DFT results

compound; space group; theory; result
Ag5Al4Ba2Ga; Amm2, orthorhombic; DFT-r2SCAN; "interband contribution to ε_2 at 0.5 eV 58; interband contribution to ε_2 at 0.75 eV 45; interband contribution to ε_2 at 1 eV 27; interband contribution to ε_2 at 1.25 eV 24; interband contribution to ε_2 at 1.5 eV 28; interband contribution to ε_2 at 2 eV 21"
Ca4In2O; I4_1/amd, tetragonal; DFT-r2SCAN; "interband contribution to ε_2 at 0.5 eV 8.3; interband contribution to ε_2 at 0.75 eV 12; interband contribution to ε_2 at 1 eV 14; interband contribution to ε_2 at 1.25 eV 20; interband contribution to ε_2 at 1.5 eV 27; interband contribution to ε_2 at 2 eV 19"
Au2Pd3Y; Cmmm, orthorhombic; DFT-r2SCAN; "interband contribution to ε_2 at 3 eV 13; interband contribution to ε_2 at 5 eV 8.1"
BaGaMg2Zn; I4mm, tetragonal; DFT-r2SCAN; "interband contribution to ε_2 at 0.5 eV 39; interband contribution to ε_2 at 0.75 eV 30; interband contribution to ε_2 at 1 eV 32; interband contribution to ε_2 at 1.25 eV 26; interband contribution to ε_2 at 1.5 eV 17; interband contribution to ε_2 at 2 eV 19"
Au2CuHf3Zn3; P-62m, hexagonal; DFT-r2SCAN; "interband contribution to ε_2 at 0.5 eV 47; interband contribution to ε_2 at 0.75 eV 31; interband contribution to ε_2 at 1 eV 23; interband contribution to ε_2 at 1.25 eV 35; interband contribution to ε_2 at 1.5 eV 31; interband contribution to ε_2 at 2 eV 25"
CuIn3Mg12; P4/mmm, tetragonal; DFT-r2SCAN; "interband contribution to ε_2 at 3 eV 5.9; interband contribution to ε_2 at 5 eV 1.1"
Al3Hf3N; Fd-3m, cubic; DFT-r2SCAN; "interband contribution to ε_2 at 0.5 eV 69; interband contribution to ε_2 at 0.75 eV 46; interband contribution to ε_2 at 1 eV 45; interband contribution to ε_2 at 1.25 eV 31; interband contribution to ε_2 at 1.5 eV 22; interband contribution to ε_2 at 2 eV 15"
B4Ca2NiRh4; Fmmm, orthorhombic; DFT-r2SCAN; "interband contribution to ε_2 at 3 eV 11; interband contribution to ε_2 at 5 eV 7.7"
PdRuTa2; P4/mmm, tetragonal; DFT-r2SCAN; "interband contribution to ε_2 at 0.5 eV 58; interband contribution to ε_2 at 0.75 eV 62; interband contribution to ε_2 at 1 eV 45; interband contribution to ε_2 at 1.25 eV 34; interband contribution to ε_2 at 1.5 eV 31; interband contribution to ε_2 at 2 eV 27"
Ag2In3La; C2/m, monoclinic; DFT-r2SCAN; "interband contribution to ε_2 at 0.5 eV 74; interband contribution to ε_2 at 0.75 eV 56; interband contribution to ε_2 at 1 eV 51; interband contribution to ε_2 at 1.25 eV 38; interband contribution to ε_2 at 1.5 eV 32; interband contribution to ε_2 at 2 eV 23"
WMnPd6; P4/mmm; DFT-r2SCAN; "interband contribution to ε_2 at 0.5 eV 47; interband contribution to ε_2 at 0.75 eV 43; interband contribution to ε_2 at 1 eV 48; interband contribution to ε_2 at 1.25 eV 51; interband contribution to ε_2 at 1.5 eV 48; interband contribution to ε_2 at 2 eV 39"
CaLaPd4In2; P-6m2; DFT-r2SCAN; "interband contribution to ε_2 at 3 eV 7.9; interband contribution to ε_2 at 5 eV 5.5"
Hf2NbTe; P4/mmm; DFT-r2SCAN; "interband contribution to ε_2 at 0.5 eV 35; interband contribution to ε_2 at 0.75 eV 34; interband contribution to ε_2 at 1 eV 37; interband contribution to ε_2 at 1.25 eV 37; interband contribution to ε_2 at 1.5 eV 29; interband contribution to ε_2 at 2 eV 21"
C5Rh3Sr4; C2/m, monoclinic; DFT-r2SCAN; "interband contribution to ε_2 at 0.5 eV 23; interband contribution to ε_2 at 0.75 eV 19; interband contribution to ε_2 at 1 eV 10; interband contribution to ε_2 at 1.25 eV 8.6; interband contribution to ε_2 at 1.5 eV 7.7; interband contribution to ε_2 at 2 eV 7.9"
Ba2Pt5Ag5; Pmmm; DFT-r2SCAN; "interband contribution to ε_2 at 0.5 eV 15; interband contribution to ε_2 at 0.75 eV 9.6; interband contribution to ε_2 at 1 eV 11; interband contribution to ε_2 at 1.25 eV 19; interband contribution to ε_2 at 1.5 eV 24; interband contribution to ε_2 at 2 eV 23"
AgCa2Ga4Pt3; P-4m2, tetragonal; DFT-r2SCAN; "interband contribution to ε_2 at 0.5 eV 110; interband contribution to ε_2 at 0.75 eV 62; interband contribution to ε_2 at 1 eV 42; interband contribution to ε_2 at 1.25 eV 28; interband contribution to ε_2 at 1.5 eV 21; interband contribution to ε_2 at 2 eV 12"
Al5In; C2/m, monoclinic; DFT-r2SCAN; "interband contribution to ε_2 at 3 eV 5.3; interband contribution to ε_2 at 5 eV 1.0"
ZrVAs; I4/mmm; DFT-r2SCAN; "interband contribution to ε_2 at 0.5 eV 46; interband contribution to ε_2 at 0.75 eV 29; interband contribution to ε_2 at 1 eV 29; interband contribution to ε_2 at 1.25 eV 27; interband contribution to ε_2 at 1.5 eV 25; interband contribution to ε_2 at 2 eV 25"
Hf2SbZr; Cmcm, orthorhombic; DFT-r2SCAN; "interband contribution to ε_2 at 3 eV 13; interband contribution to ε_2 at 5 eV 9.8"
B2Rh5Sc3; P4/mbm, tetragonal; DFT-r2SCAN; "interband contribution to ε_2 at 0.5 eV 44; interband contribution to ε_2 at 0.75 eV 32; interband contribution to ε_2 at 1 eV 36; interband contribution to ε_2 at 1.25 eV 28; interband contribution to ε_2 at 1.5 eV 23; interband contribution to ε_2 at 2 eV 15"
Mg4Pt15Sc; P4/mmm, tetragonal; DFT-r2SCAN; "interband contribution to ε_2 at 0.5 eV 49; interband contribution to ε_2 at 0.75 eV 36; interband contribution to ε_2 at 1 eV 36; interband contribution to ε_2 at 1.25 eV 32; interband contribution to ε_2 at 1.5 eV 29; interband contribution to ε_2 at 2 eV 26"
Mo3NbV8; P3m1, trigonal; DFT-r2SCAN; "interband contribution to ε_2 at 3 eV 21; interband contribution to ε_2 at 5 eV 13"
Sr2HfZrAs4; P2/m; DFT-r2SCAN; "interband contribution to ε_2 at 3 eV 5.8; interband contribution to ε_2 at 5 eV 11"
Hf2N3Ti; I4/mmm, tetragonal; DFT-r2SCAN; "interband contribution to ε_2 at 3 eV 2.8; interband contribution to ε_2 at 5 eV 4.0"